{"compound": "Cu₂ZnCdGa₂S₆", "space_group": "P1, #1", "method": "r²SCAN+D3(BJ)", "hole mass (harmonic mean over directions) [m_e]": 0.493}
{"compound": "Pb₄HfZr₃S₁₂", "space_group": "Pm, #6", "method": "DFT-r2SCAN", "hole mass (harmonic mean over directions) [m_e]": 0.791}
{"compound": "Pb₂STe", "space_group": "R3m, #160", "system": "+0.5% biaxial strain in the (0001) plane", "method": "DFT-r2SCAN", "remark": "doubtful", "hole mass (harmonic mean over directions) [m_e]": 0.169}
{"compound": "Na3AlF6", "space_group": "I4/mmm", "system": "at 5 GPa", "method": "DFT-HSE06", "remark": "doubtful", "hole mass (harmonic mean over directions) [m_e]": 4.767}
{"compound": "Zr₂S₃Se", "space_group": "Pm, #6", "method": "rev-vdW-DF2", "hole mass (harmonic mean over directions) [m_e]": 0.658, "shear modulus (Hill average) [GPa]": 24.88, "Young's modulus (Hill average) [GPa]": 60.57, "Poisson's ratio (Hill average)": 0.217}
{"compound": "CuBGeS₄", "space_group": "I-4, #82", "method": "DFT-PBEsol", "remark": "doubtful", "hole mass (harmonic mean over directions) [m_e]": 0.481}
{"compound": "In₃Al₂B₃P₈", "space_group": "P222, #16", "system": "+1% biaxial strain in the (010) plane", "method": "DFT-PBEsol", "hole mass (harmonic mean over directions) [m_e]": 0.246, "energy relative to the unstrained cell [meV/atom]": 1.654, "mean in-plane stress, positive in tension [GPa]": 1.472}
{"compound": "C6H6TlIO2", "space_group": "P-1", "system": "on the lattice of C6H6AlIO2", "method": "rVV10", "hole mass (harmonic mean over directions) [m_e]": 3.531}
{"compound": "C₇H₆N₄Se", "space_group": "P-1, #2", "method": "rVV10", "hole mass (harmonic mean over directions) [m_e]": 2.272}
{"compound": "cadmium aluminate", "space_group": "Imma, #74", "method": "DFT-PBEsol", "hole mass (harmonic mean over directions) [m_e]": 1.117}
{"compound": "C₆H₁₀Cl₄N₄Pt", "space_group": "P-1, #2", "system": "at 1 GPa", "method": "rVV10", "remark": "doubtful", "hole mass (harmonic mean over directions) [m_e]": 3.312}
{"compound": "Tl₂SCl₄Br₂", "space_group": "I4/mmm, #139", "method": "DFT-HSE06", "remark": "doubtful: two programs disagree under PBEsol", "hole mass (harmonic mean over directions) [m_e]": 1.917}
{"compound": "In₃Ga₅Se₅S₃", "space_group": "P3m1, #156", "system": "+0.75% biaxial strain in the (0001) plane", "method": "rev-vdW-DF2", "hole mass (harmonic mean over directions) [m_e]": 0.187, "energy relative to the unstrained cell [meV/atom]": 0.751, "mean in-plane stress, positive in tension [GPa]": 0.713}
{"compound": "Pb₃ZrSn₂O₉", "space_group": "Cm, #8", "method": "DFT-PBEsol", "remark": "doubtful", "hole mass (harmonic mean over directions) [m_e]": 0.984}
{"compound": "rhombohedral perovskite potassium niobate", "system": "+1.5% shear strain between [11-20] and [1-100]", "method": "DFT-HSE06", "remark": "doubtful", "hole mass (harmonic mean over directions) [m_e]": 1.508}
{"compound": "Y₂CuAgSe₄", "space_group": "Pm, #6", "system": "-2.4% biaxial strain in the (001) plane", "method": "DFT-r2SCAN", "hole mass (harmonic mean over directions) [m_e]": 0.441, "energy relative to the unstrained cell [meV/atom]": 9.761, "mean in-plane stress, positive in tension [GPa]": -2.645}
{"compound": "Be₂ZnHg₅S₈", "space_group": "C2, #5", "method": "DFT-r2SCAN", "hole mass (harmonic mean over directions) [m_e]": 0.314}
{"compound": "β-tetrathiafulvalene (C₆H₄S₄)", "system": "at 1 GPa", "method": "DFT (LDA)", "hole mass (harmonic mean over directions) [m_e]": 2.161}
{"compound": "Pb₂GeCl₆", "space_group": "C2/m, #12", "system": "on the lattice of Pb2GeBr6", "method": "DFT (LDA)", "hole mass (harmonic mean over directions) [m_e]": 1.919}
{"compound": "C8H6I4", "space_group": "P-1", "system": "at 3 GPa", "method": "DFT (LDA)", "hole mass (harmonic mean over directions) [m_e]": 0.843}
{"compound": "GdOH", "space_group": "R-3m, #166", "method": "DFT-r2SCAN", "hole mass (harmonic mean over directions) [m_e]": 0.841, "shear modulus (Hill average) [GPa]": 59.10, "Young's modulus (Hill average) [GPa]": 150.4, "elastic constant C11 [GPa]": 208.8, "elastic constant C12 [GPa]": 88.33, "elastic constant C13 [GPa]": 60.44}
{"compound": "h-BN", "space_group": "P63/mmc", "method": "rev-vdW-DF2", "remark": "doubtful", "hole mass (harmonic mean over directions) [m_e]": 0.964}
{"compound": "MgSnCl₆", "space_group": "P312, #149", "method": "DFT-PBEsol", "hole mass (harmonic mean over directions) [m_e]": 0.985, "shear modulus (Hill average) [GPa]": 19.00, "Young's modulus (Hill average) [GPa]": 48.20, "elastic constant C11 [GPa]": 57.21, "elastic constant C12 [GPa]": 21.72}
{"compound": "Cs₂NaLi₂Br₅", "space_group": "P1, #1", "system": "+3% uniaxial strain along [100], other dimensions held", "method": "DFT-r2SCAN", "hole mass (harmonic mean over directions) [m_e]": 2.014}